- Cu6Y2Ca [P6/mmm]: DFT (r2SCAN) average Ca Bader charge 1.37 e, average Y Bader charge 1.69 e, average Cu Bader charge -0.79 e
- Hf(SeO3)2 (hafnium(IV) selenite) [P2_1/c]: DFT (r2SCAN) electron band mass 1.10 mₑ
- CeKF5 [Immm]: DFT (r2SCAN) V/N 22.6 A^3/atom
- ZnTa4C2As [P-6m2]: DFT (r2SCAN) N(EF) 0.35 per eV per atom
- ZnIrLa4 [F-43m]: DFT (r2SCAN) La–Ir nearest-neighbor distance 2.91 Å, dNN(Zn–Zn) 2.99 Å, La–Zn nearest-neighbor distance 3.50 Å
- InCoZr3 [C2/m]: DFT (r2SCAN) absolute value of eQV_zz/h at the indium nucleus 259 MHz, highest-frequency In NQR line 42.9 MHz
- C26H10F8 [P-1]: r2SCAN+rVV10 average volume of carbon atoms by Bader partitioning 9.3 Å3, average volume of hydrogen atoms by Bader partitioning 7.0 Å3, average volume of fluorine atoms by Bader partitioning 15.6 Å3
- RhNiNb2 [I4/mmm]: DFT (r2SCAN) V/N 14.8 A^3/atom